Within HSE06//r2SCAN+rVV10, the reaction Cl(surface) + HF(g) → F(surface) + HCl(g) on Cl-terminated Si(111) surface, one Cl atop each top Si atom, after F substitution of 2.6 Cl nm⁻² (1.15 nm^2 surface supercell) (remark: r2SCAN+rVV10 missed its lab check on metals) is found to have a mean reaction energy (from zero up to this coverage) of -0.23 eV and a mean reaction energy (from 0.9 per nm² up to this coverage) of -0.23 eV.
aqueous [NbO(NH3)(OH)3(H2O)] (octahedral, singlet) was studied in B3LYP-D4/C-PCM with 12 explicit outer waters, where its mean bond length from Nb to ammonia equals 2.341 Å, its mean bond length from Nb to oxo equals 1.758 Å, its mean bond length from Nb to hydroxide equals 1.973 Å, its mean bond length from Nb to water equals 2.399 Å, its number of hydrogen bonds donated to the outer waters equals 5 and its number of hydrogen bonds accepted from the outer waters equals 4.
Within r2SCAN+rVV10, the reaction O-H* + SiHCl3 → O-SiCl3* + H2 (first ligand exchange) on amorphous SiO2 with 4.1 OH per nm² (1.45 nm² cell) (remark: one patch of a glass that a learned potential made) is found to have a highest occupied level of the slab (before the step, relative to vacuum) of -8.14 eV, a lowest unoccupied level of the slab (before the step, relative to vacuum) of -1.94 eV and a change in the cell's outward dipole (at the transition state, from the surface before the step) of -0.45 e Å.
Within r2SCAN meta-GGA, an In atom (neighbours O at 2.05, 2.05, 2.16, 2.19, 2.20 and 2.56 Å; nearest metal Ga at 3.02 Å; 4.53 Å from the defect) at an O vacancy (charge +1; the missing O was bonded to 2 Ga; nearest metals Ga at 1.9 Å, Ga at 2.4 Å, Zn at 2.7 Å, Ga at 2.9 Å and Zn at 3.0 Å) in amorphous In-Ga-Zn-O (In:Ga:Zn = 1:4:1) (remark: not checked against measurements; a learned potential made the glass; this method's Ga and In couplings were 30 to 70% too small in two measured radicals; the isotropic part lacks core polarization; this form is never the stable one in HSE06) is found to have an isotropic ¹¹⁵In hyperfine coupling of 111 MHz, a principal ¹¹⁵In hyperfine value (smallest in size) of 110 MHz, a principal ¹¹⁵In hyperfine value (middle in size) of 110 MHz and a principal ¹¹⁵In hyperfine value (largest in size) of 113 MHz.
Within ωB97M-V//ωB97X-D3(BJ), the gas-phase dissociation Mo(SiH3)F5⁻ → MoF5⁻ + SiH3 (remark: not checked against measurements) is found to have a dissociation energy at 0 K of 1.27 eV.
Within ωB97M-V//ωB97X-D3(BJ), BF$_2$(NH$_2$)⁺ → F⁺ + BF(NH$_2$) in the gas phase (remark: not checked against measurements) is found to have a dissociation energy at 0 K of 13.84 eV.
Within B2GP-PLYP-D3(BJ)//ωB97X-D3(BJ), Ga(OAc)⁻ formation through loss of neutral OAc in DEA to gaseous Ga(OAc)$_2$ (remark: not checked against measurements) is found to have a thermochemical threshold energy at 0 K of 2.36 eV.
Within r2SCAN on r2SCAN+rVV10 geometries, intact adsorbed acetic acid on pristine Si$_{0.5}$Ge$_{0.5}$(100) with buckled dimers in a p(2×2) arrangement (surface coverage 0.82 nm⁻²) (remark: one random arrangement of the alloy) is found to have a shift of the vacuum level by the adsorbate (relative to the adsorbate-free surface) of -0.94 eV.
gaseous NbOCl⁻ (quartet, anion of: chlorooxoniobium) was studied in ωB97X-D3(BJ), where its harmonic wavenumber (mode 1 of 3 in ascending order) equals 124 cm-1, its harmonic wavenumber (mode 2 of 3 in ascending order) equals 309 cm-1 and its harmonic wavenumber (mode 3 of 3 in ascending order) equals 950 cm-1.
Within HSE06 on r2SCAN geometries, an In atom (neighbours O at 2.07, 2.19, 2.22 and 2.60 Å; nearest metal Ga at 2.89 Å; 3.34 Å from the defect) with the most spin in its sphere at an O vacancy holding one H (charge 0; as H on metal; the missing O was bonded to 3 In; nearest metals In at 1.9 Å, In at 2.1 Å, Ga at 3.2 Å, In at 3.3 Å and In at 3.5 Å) in a-In-Ga-O (cation ratio In:Ga = 1:1) (remark: a learned potential made the glass; it may ionize in a larger cell; this form is never the stable one in HSE06) is found to have a net s spin on the atom (in its PAW sphere) of 0.286 electrons, a net p spin on the atom (in its PAW sphere) of 0.065 electrons and a net d spin on the atom (in its PAW sphere) of 0.005 electrons.
Within PBEsol (partly with r2SCAN force constants) + T-matrix, Al on the Ga site in wurtzite GaN (P6$_3$mc) (electrically neutral) (remark: not checked against measurements) is found to have a resonant phonon-scattering frequency of 7.3 THz.
Within r2SCAN+rVV10, an F atom (in CHF; bonded to C) of reacted CF (turned into CHF (with H from the slab, on Ru)) on Ru(0001), with a full layer of H in fcc hollows (coverage 0.99 per nm²) (remark: other products may be lower) is found to have a bond length F-C of 1.40 Å and a height above the adsorbate-free surface's top heavy atom of 2.4 Å.